Ba2HgAsSb (P-1), neutral Ba vacancy (8-fold site), 30-atom cell | DFT-HSE06 | theoretical largest spacing between adjacent energy levels near the Fermi level: 0.686 eV | theoretical occupied-unoccupied gap: 0.000 eV